First-principles data

1. amorphous InGaZnO₄ quenched at 270 K/ps, In atom (neighbours O at 2.04, 2.05, 2.11, 2.20 and 2.36 Å; nearest metal Zn at 3.06 Å; 4.36 Å from the defect) at interstitial H (charge 0; as H on metal; nearest metals Zn at 1.8 Å, In at 2.1 Å, In at 2.7 Å, Ga at 3.2 Å and In at 3.5 Å): r2SCAN (remark: a learned potential made the glass; the structure isn't a minimum in HSE06; this method's Ga and In couplings were 30 to 70% too small in two measured radicals; the isotropic part lacks core polarization; this form is never the stable one in HSE06) A_iso(¹¹⁵In) -40.7 MHz, principal hyperfine parameter A_ii of ¹¹⁵In (smallest in magnitude) -38.7 MHz, ¹¹⁵In A-tensor principal value (middle by absolute value) -41.2 MHz, principal hyperfine parameter A_ii of ¹¹⁵In (largest in magnitude) -42.3 MHz
2. amorphous In-Ga-Zn-O (In:Ga:Zn = 1:2:1), In atom (neighbours O at 2.09, 2.14, 2.14 and 2.14 Å; nearest metal Ga at 3.13 Å; 1.73 Å from the defect) with the most spin in its sphere at an O vacancy holding one H (charge 0; as H on metal; the missing O was bonded to 1 In and 2 Ga; nearest metals In at 1.7 Å, Ga at 1.8 Å, In at 2.7 Å, Ga at 2.8 Å and Ga at 3.3 Å): HSE06 on r2SCAN geometries (remark: not checked against measurements; a learned potential made the glass; it may ionize in a larger cell; this method's Ga and In couplings were 30 to 70% too small in two measured radicals; the isotropic part lacks core polarization; this form is never the stable one in HSE06) A_iso(¹¹⁵In) 2393 MHz, principal hyperfine parameter A_ii of ¹¹⁵In (smallest in magnitude) 2328 MHz, ¹¹⁵In A-tensor principal value (middle by absolute value) 2331 MHz, principal hyperfine parameter A_ii of ¹¹⁵In (largest in magnitude) 2522 MHz
3. non-crystalline In-Zn oxide of metal composition In:Zn = 1:2, In atom (neighbours O at 2.03, 2.13, 2.16 and 2.54 Å; nearest metal Zn at 3.02 Å; 1.86 Å from the defect) with the most spin in its sphere at an O vacancy (charge +1; the missing O was bonded to 4 In; nearest metals In at 1.9 Å, In at 2.0 Å, In at 2.5 Å, Zn at 2.9 Å and In at 3.0 Å): r2SCAN (remark: not checked against measurements; a learned potential made the glass; it may ionize in a larger cell; this method's Ga and In couplings were 30 to 70% too small in two measured radicals; the isotropic part lacks core polarization; this form is never the stable one in HSE06) A_iso(¹¹⁵In) 2586 MHz, principal hyperfine parameter A_ii of ¹¹⁵In (smallest in magnitude) 2523 MHz, ¹¹⁵In A-tensor principal value (middle by absolute value) 2526 MHz, principal hyperfine parameter A_ii of ¹¹⁵In (largest in magnitude) 2709 MHz
4. amorphous In-Ga-Zn oxide (In:Ga:Zn = 3:1:1), In atom (neighbours O at 2.06, 2.07, 2.12, 2.12 and 2.40 Å; nearest metal Ga at 3.17 Å; 3.98 Å from the defect) at an O vacancy holding one H (charge 0; as H on metal; the missing O was bonded to 3 In and 1 Ga; nearest metals Ga at 1.6 Å, In at 2.3 Å, In at 2.5 Å, In at 3.6 Å and Ga at 3.8 Å): r2SCAN (remark: not checked against measurements; a learned potential made the glass; it may ionize in a larger cell; this method's Ga and In couplings were 30 to 70% too small in two measured radicals; the isotropic part lacks core polarization; this form is never the stable one in HSE06) A_iso(¹¹⁵In) 149 MHz, principal hyperfine parameter A_ii of ¹¹⁵In (smallest in magnitude) 145 MHz, ¹¹⁵In A-tensor principal value (middle by absolute value) 146 MHz, principal hyperfine parameter A_ii of ¹¹⁵In (largest in magnitude) 155 MHz